Computed values

Measurements on undoped Li3PO4 (γ, Pnma) find a band gap of 8.0 eV (single crystal). PBE+D3(BJ) predicts that a neutral Li interstitial in beta-Li3PO4 in Pmn21 (32-atom cell) has a calculated largest gap near E_F of 5.778 eV and a calculated E_LUMO − E_HOMO of 0.000 eV.

revPBE+D3(BJ) gives a neutral Mg vacancy (site 2 of 3) in rhombohedral Mg3Al2O6 (magnesium aluminum oxide) in R3m (44-atom supercell) a net spin magnetization integrated over the cell of 2.001 Bohr magnetons and a maximum site-projected spin moment of 0.460 Bohr magnetons.